First-principles data

tangeite (CaCuVO4(OH)) was studied in r²SCAN, where its spin-spiral energy gain over the lowest collinear state equals 1.1 meV per magnetic atom, its spin rotation per unit length along the spiral propagation direction equals 220 ° per nm, its modulation period of the spiral spin structure equals 16 Å and its spin-spiral turn angle between the closest neighbors that turn, measured from collinear alignment equals 63 deg.
Gd3Cu3Sb4 in I-43d, No. 220 was studied in r²SCAN, where its spin-spiral energy gain over the lowest collinear state equals 0.5 meV per magnetic atom.
Within r²SCAN, pyroxene SrMnGe2O6 is found to have a spin-spiral energy gain over the lowest collinear state of 0.0 meV per magnetic atom, a spin rotation per unit length along the spiral propagation direction of 0 ° per nm, a spin-spiral turn angle between the closest neighbors that turn, measured from collinear alignment of 0.00 deg and a portion of the energy cost of twisting the magnetic order offset by frustrated couplings of 10 %.